Computed values

Calculations on iron in an interstitial position in wurtzite GaN (charge +3, spin 5/2, about C3v symmetry, nucleus: Ga with 4 N at 1.88 to 2.06 Å and 1 Fe at 2.54 Å, 2.54 Å from the atom with the most spin, mean of 3 alike) with HSE06 yield a site spin magnetisation (Voronoi-cell integration) of -0.005 electrons, a s contribution to the site's PAW-sphere spin magnetisation of -0.002 electrons, a p-orbital spin population in the atom's PAW sphere of -0.009 electrons and a d-orbital spin population in the atom's PAW sphere of 0.008 electrons.
With ωB97M-V//ωB97X-D3(BJ), we obtain for the gas-phase dissociation HfCp⁺ → Hf⁺ + Cp (remark: not checked against measurements; a ground state's spin is unsure; spin-contaminated; an atom's spin-orbit lowering may be too small) an E_diss at 0 K of 4.68 eV.
Calculations on an isolated pair of neutral W and Pb atoms (lowest electronic state found, relative to the separate atoms) with scalar-relativistic CCSD(T) (remark: not checked against measurements; lacks spin-orbit coupling, which matters here; less sure, as one determinant describes the pair poorly) yield a pair interaction energy at an interatomic distance of 2 Å of 3.306 eV.
Calculations on a Ga atom (bonded to 5 O; 3.77 Å from the defect) at interstitial H (charge -1; as a hydroxyl; nearest metals Zn at 2.5 Å, Zn at 2.5 Å, In at 2.6 Å, Ga at 2.7 Å and Ga at 2.9 Å) in amorphous InGaZnO4 of low density (5.53 g/cm³) with LAK on r2SCAN geometries (remark: such values missed their lab check; a learned potential made the glass; metals trap two of the electrons, and in HSE06 such forms are almost never as stable as charge +1) yield a ⁷¹Ga C_Q of 20.7 MHz.
With PBEsol ΔSCF on r2SCAN+rVV10 geometries, we obtain for a surface O atom (bonded to Al, and to W of the adsorbate; level with the adsorbate-free surface's top heavy atom) beside intact adsorbed WF6 on amorphous Al2O3 bearing 7.2 fluorine atoms per square nanometer (θ = 0.90 nm⁻²) (remark: its lab check passed, but had no case like this; one small patch, and a learned potential made the glass; the surface is metastable, as it has a lower form; a bond of the surface opens; less sure, as electrons probably drifted into a level that the hole pulls down) an O 1s core-level binding energy (CLBE, from the surface's pre-adsorption vacuum level, aligned to one measured peak) of 538.93 eV and an oxygen 1s core-electron binding energy shift (ΔCEBE) from the same level in the substrate of 1.19 eV.
Calculations on MnF3(H2O)3⁻ (aq) (octahedral, S = 5/2) with ωB97M-V/SMD//B3LYP-D4 with 12 explicit outer waters yield a total intrinsic atomic orbital (IAO) charge on the outer waters of -0.22 e.
Calculations on Al,F-codoped polar orthorhombic HfO2 (Pca2₁) with Al on 3.12% of cation sites and F on 1.56% of anion sites (0 GPa, one Hf31AlO63F quasirandom supercell, spatially uniform +P to −P switching, cross-plane oxygen motion through Pbcm) with HSE06 on r2SCAN+rVV10 geometries yield a calculated bandgap energy (at the transition state) of 5.88 eV.
With RPBE-D3//r2SCAN+rVV10, we obtain for Ti(OMe)4 adsorbed on β-Si3N4(0001) with 6.0 NH2 and 6.0 NH per nm² (coverage 0.67 per nm², intact) (remark: not checked against measurements; counts from the monomer, though the vapour can be largely dimers) an E_ads (negative for stable adsorption) of -0.96 eV.
With LDA, we obtain for w-Al0.67Sc0.33N:In with In at 2.08% of cation sites (single-domain, fully relaxed Al31Sc16InN48 supercell, one special quasi-random structure) (remark: not checked against measurements) a 33 component of the piezoelectric stress tensor e of 2.81 C m⁻², a 31 component of the piezoelectric stress tensor e of -0.81 C m⁻², a 15 component of the piezoelectric stress tensor e of -0.27 C m⁻² and an effective piezoelectric stress coefficient e31,f of a clamped film of -2.92 C m⁻².
With RPBE on rescaled rev-vdW-DF2 geometries, we obtain for the IrAl(110) slab with one As atom substituted at the Ir site 2.3 Å below its Al/Ir-terminated surface (remark: the same calculation in rev-vdW-DF2 missed its lab check on pure metals) a substitutional impurity formation energy (μ_As set by gaseous AsH3 minus 3/2 H2, μ_Ir by bulk solid Ir) of 2.37 eV and an impurity segregation energy, E(this site) − E(same site type 4.4 Å deep) of -0.76 eV.
Calculations on a free-standing 1.77 nm thick (10-10) film of WC (space group P-6m2) (14 atomic layers, unlike faces with the top one C-terminated) with PBEsol on rescaled r2SCAN geometries (remark: this method missed its lab check on elements' work functions) yield a work function Φ averaged over both faces of 5.40 eV.
Calculations on the reaction RuO4 → RuO3* + O* at a full inhibitor layer of benzenethiol (bound by PhSH → C6H5S* + ½ H2; 5.4 per nm²), less one molecule per cell, on bare Cu(111) (1.48 nm² cell) with r2SCAN+rVV10 (remark: not checked against measurements; from a constrained structure, not a true saddle; the inhibitors move aside, over an unknown barrier; the top may be a constrained point on the way into the layer) yield a TS energy relative to separated reactants of -0.11 eV and a change in transition-state energy on inhibition, inhibited minus uninhibited, most favourable site on each surface of 2.70 eV.
With B3LYP-D4/C-PCM, we obtain for aqueous-phase GeH(OH)2-SiH3 (prior to attack on the bond marked by the dash) an interatomic distance r(Ge-Si) for the bond to the departing group of 2.389 Å.
Calculations on CH3CN adsorbed on Mo(110) with detailed balance with unit sticking on RPBE//rev-vdW-DF2 (remark: the same calculation in rev-vdW-DF2 missed its lab check on binding energies) yield a base-10 logarithm of the desorption rate constant in s⁻¹ at 200 °C of -6.2, a base-10 logarithm of the desorption rate constant in s⁻¹ at 300 °C of -2.1 and a base-10 logarithm of the desorption rate constant in s⁻¹ at 400 °C of 0.7.
With optB88-vdW//rev-vdW-DF2, we obtain for Ni2Si (101) (space group Pnma, No. 62) (outer planes as cut: Si/Ni/Ni/Si at depths of 0.0/0.3/1.1/1.4 Å, axes: 5.0 × 3.7 × 7.0 Å) (remark: not checked against measurements) a workfunction of 4.68 eV. When Ni2Si (Pnma) is measured, the work function is 4.94 eV.
Calculations on wurtzite Al0.75Sc0.25N with Ca on 2.08% of the cation sites and O on 2.08% of the anion sites (stress-free, one quasi-random Al35Sc12CaN47O cell) with HSE06 (remark: this method missed its lab check) yield a calculated bandgap energy (counting any defect levels) of 4.60 eV.
With ωB97M-V//ωB97X-D3(BJ), we obtain for the gas-phase electron–HfI2 collision process yielding the HfI⁺ fragment ion, a neutral I atom and 2 free electrons (remark: not checked against measurements; includes a large, rough spin-orbit shift; spin-contaminated) a thermochemical onset at 0 K of 10.57 eV.
Calculations on nickel in an interstitial position in cubic BAs with r2SCAN yield a QTAIM charge of the Ni atom with the defect in the 0 charge state of 0.15 e.
Calculations on the reaction Al(acac)(CH3)2* → Al(acac)(CH3)* + CH3* on Al-terminated RuAl(100) (acac: acetylacetonate) with r2SCAN+rVV10//rev-vdW-DF2 (remark: this method puts whole depositions too far uphill) yield a ΔE_r (each adsorbed species calculated separately) of 0.07 eV.
With r2SCAN, we obtain for oxygen on a lattice site in diamond-cubic Ge (space group Fd-3m, No. 227) (charge state -1, 1 unpaired electron, off-center O, resembling a vacancy-interstitial pair) a distance of the oxygen atom from its nominal lattice position of 1.06 Å.
With ωB97M-V//ωB97X-D3(BJ), we obtain for the reactant complex of the gas-phase ligand exchange Ru(Me-amd)2(CO)2 + SiH2Cl2 → Ru(Me-amd)Cl(CO)2 + SiH2ClN(C(CH3)(NCH3))(CH3) (singlet; Me-amd: N,N'-dimethylacetamidinate) (remark: not checked against measurements) an enthalpy at 298 K with respect to the infinitely separated reactants of -50.1 kJ mol⁻¹.
With r2SCAN+rVV10, we obtain for Hf0.5Zr0.5O2:Y (Pca2₁, 12.5% cation-site substitution, 3.12% of O sites vacant for charge balance) (cell and ions relaxed to zero stress, single Hf14Zr14Y4O62 SQS cell, single-domain state, 1 along the long axis, 3 along P measured from the fluorite phase) (remark: not checked against measurements) an elastic constant C11 of 337 GPa, an elastic constant C22 of 382 GPa, an elastic constant C33 of 386 GPa, an elastic constant C23 of 133 GPa, an elastic constant C13 of 117 GPa and an elastic constant C12 of 147 GPa.
With r2SCAN, we obtain for ruthenium in an interstitial position in B-Ta2O5 (remark: the spin is unsure; a lower state may be missing) an unpaired electron count at charge +6 of 2, an unpaired electron count at charge +5 of 3, an unpaired electron count at charge +4 of 2, an unpaired electron count at charge +3 of 1, an unpaired electron count at charge +2 of 0.0 and an unpaired electron count at charge 0 of 0.0.
Calculations on a C atom (in C3H5O2; bonded to 2 O and C) of reacted EtCOOH (split into C3H5O2 (on Si) and H (on O)) on dried a-SiO2 with strained, exposed Si atoms and 1.4 free OH groups per nm² (θ = 0.69 nm⁻²) with PBEsol ΔSCF on r2SCAN+rVV10 geometries (remark: not checked against measurements; one small patch, and a learned potential made the glass; the surface is metastable, as it has a lower form; other products may be lower; less sure, as electrons probably drifted into a level that the hole pulls down) yield a core-level C 1s binding-energy shift (relative to C bonded to 2 O and C in gaseous EtCOOH) of -0.07 eV.